Formula, Space group, System, Method, Remark, Transition level above valence band (0/-1) [eV], Pressure coefficient of the transition level's height above the valence band (0/-1) [meV/GPa], Pressure coefficient of the transition level's depth below the conduction band (0/-1) [meV/GPa]
BN, F-43m, "Mg on B's site next to Mg on B's site, in its lowest form at each charge", hybrid DFT (HSE06), not checked against measurements, 0.52, 2, 1